Within G0W0@ωB97X-D3(BJ)//ωB97X-D3(BJ), gaseous Nb(O)H (name: hydridooxoniobium) (remark: not checked against measurements) is found to have a binding energy of occupied level 7 (counted from the highest, with levels of like energy grouped) of 26.9 eV.
Within RPBE//r²SCAN+rVV10, the etch step *TaOF + *F → TaOF2(g) (the Ta is an adatom, and takes F from the terrace) on Ta(110) bearing 3.3 terrace F per nm² (lateral cell area of 1.23 nm²) (remark: not checked against measurements) is found to have a reaction energy (to the adsorbed product in its lowest form found) of 0.17 eV.
the CH$_{3}$C(O)CHC(CH$_{2}$)O elimination step Co(CH$_{3}$C(O)CHC(CH$_{2}$)O)(acac)2* ⟶ Co(acac)2* + CH$_{3}$C(O)CHC(CH$_{2}$)O* on a Co(0001) slab (acac: acetylacetonate) was studied in harmonic transition-state theory on rev-vdW-DF2 (remark: this method missed its lab check on barriers; close to its periodic image, so may depend on the cell's size; only an estimate, as no saddle converged), where its log10 of the forward rate constant in s⁻¹ (200 °C) equals -0.8, its log10 of the forward rate constant in s⁻¹ (300 °C) equals 1.3, its log10 of the forward rate constant in s⁻¹ (400 °C) equals 2.7 and its log10 of the backward rate constant in s⁻¹ (300 °C, per site at unit coverages) equals -1.3.
Within PBEsol on HSE06 geometries, an N vacancy (charge +2; spin moment 1 μB; 5.8 Å into the Al0.25Ga0.75N from the interface at the N face (000-1) of Al0.25Ga0.75N; nearest its centre are Ga at 2.1 Å, Al at 2.1 Å and Ga at 2.2 Å) in a stack of Si$_{3}$N$_{4}$ on polar-face Al$_{0.25}$Ga$_{0.75}$N (remark: atoms' shifts narrowly missed their lab check; one small model of the interface) is found to have an initial-state Ga 2p binding-energy shift caused by the defect (one atom 2.1 Å from the defect's centre) of 1.29 eV, an initial-state Al 2p binding-energy shift caused by the defect (one atom 2.1 Å from the defect's centre) of 1.37 eV, an initial-state Ga 2p binding-energy shift caused by the defect (one atom 2.2 Å from the defect's centre) of 1.28 eV, an initial-state Al 2p binding-energy shift caused by the defect (one atom 2.6 Å from the defect's centre) of 0.72 eV, an initial-state N 1s binding-energy shift caused by the defect (mean over 2 atoms 3.1 Å from the defect's centre, the 3rd highest in value of 3 sorts there) of 0.69 eV and an initial-state N 1s binding-energy shift caused by the defect (mean over 3 atoms 3.1 Å from the defect's centre, the 2nd highest in value of 3 sorts there) of 0.83 eV.
Within binary-encounter-Bethe (BEB) theory on Hartree-Fock orbitals with an ωB97M-V threshold, gaseous HNO3 (name: nitric acid) (remark: not checked against measurements) is found to have an electron-impact ionization rate coefficient (Maxwellian electrons, kT = 2 eV) of 2.7e-17 m³/s.
The etch step *Al + *OH + HI(g) → *Al-I + H2O(g) (HI turning OH into H2O) on AlN(0001) with a mixed 3:1 OH:H$_{2}$O termination covering all outermost Al atoms (periodic slab with a lateral area of 1.00 nm²) was studied in r²SCAN+rVV10 (remark: other bonds change too; the polar slab has an unscreened field; the surface is metastable, as it has a lower form), where its zero-point correction to the reaction energy (from the separated reactants to the separated products) equals 0.06 eV.
Within a mean-field microkinetic model on optB88-vdW//rev-vdW-DF2 (worse than guessing on published processes), thermal ALD of ZrSi2 on Si-terminated ZrSi2(021) (axes c < a < b) from Zr(CH3)2Cp2, then Si3H8 (doses: 10 Pa for 2 s then 100 Pa for 10 s, with 5 s purges) (remark: this model missed its lab check; the model has no sink for the precursor's carbon, so any that stays limits growth; no growth of ZrSi2, with solid SiC favoured; that may be false, as this functional puts deposition too far uphill) is found to have a net Si growth per cycle (100 °C) of 0.00 atoms/nm², a net Zr growth per cycle (100 °C) of 0.00 atoms/nm², a net Si growth per cycle (200 °C) of 0.00 atoms/nm², a net Zr growth per cycle (200 °C) of 0.00 atoms/nm², a net Si growth per cycle (300 °C) of 0.00 atoms/nm² and a net Zr growth per cycle (300 °C) of 0.00 atoms/nm².
the encounter complex for gas-phase conversion of TiH$_{2}$Cl$_{2}$ and BH$_{3}$ into TiH$_{3}$Cl and BH$_{2}$Cl by ligand exchange (multiplicity: singlet) was studied in PW6B95-D3(BJ)//ωB97X-D3(BJ) (remark: not checked against measurements), where its enthalpy at 298 K relative to the separated reactants equals -229.7 kJ/mol.
Within r2SCAN, diffusion of the interstitial O along the Σ11 (113)[1-10] symmetric tilt grain boundary in L12 Al3Sc (remark: not checked against measurements) is found to have a segregation energy from the same defect in bulk Al3Sc (negative if bound) of -1.14 eV.
the Ruddlesden-Popper phase Sr$_{4}$Ti$_{3}$O$_{10}$ with 4 Pb substituted for Sr in a cell of 2 formula units (lowest-energy configuration located, stress-free cell, space-group symmetry P1, ideal RP axes chosen with a ≤ b) was studied in PBEsol (remark: not checked against measurements; includes local shifts around the defects), where its mean polar displacement of Ti along a equals 0.001 Å, its mean polar displacement of Ti along b equals 0.041 Å and its mean polar displacement of Ti along c equals 0.007 Å.
The Sn interstitial in Ti$_{2}$AlC [P6$_{3}$/mmc, hexagonal] was studied in RPBE on r²SCAN geometries (remark: not checked against measurements; it pushes an atom of Al off its site), where its solution energy (against bulk Sn) equals 0.41 eV.
Within LAK on r²SCAN geometries, an O atom (bonded to 2 In and 1 Ga; 3.05 Å from the defect) at an O vacancy with one H 2.3 Å away (charge +1; as H on metal; the missing O was bonded to 1 In, 1 Ga and 1 Zn; the metals nearest to the vacant site are In at 2.1 Å, Zn at 2.4 Å, Ga at 3.3 Å, In at 3.5 Å and Zn at 3.7 Å) in low-density amorphous InGaZnO$_{4}$ (5.24 g/cm³) (remark: such values missed their lab check; a learned potential made the glass; includes a lasting rearrangement of the glass) is found to have a quadrupole coupling C_Q of ¹⁷O of 4.83 MHz.